First-principles data

SbPO2F6 (space group P-1)
functional: r2SCAN+rVV10
incompressibility: 16 GPa

hexagonal Pd$_2$SbPo (20$\bar{2}$1) surface (space group P$\bar{6}$m2, No. 187)
functional: r2SCAN+rVV10
surface energy σ: 0.8 J m⁻²

trigonal NaPd$_2$S$_3$ (space group P$\bar{3}$m1, No. 164)
functional: DFT (r2SCAN)
mass density: 4.50 g cm⁻³
energy relative to competing phases: 25 meV atom⁻¹
E$_{coh}$ per atom: 3.66 eV atom⁻¹

monoclinic Pr$_4$Sb$_3$Se (10$\bar{1}$) surface (space group P2/c, No. 13)
functional: DFT (r2SCAN)
E$_{vac}$ − E$_F$: 3.4 eV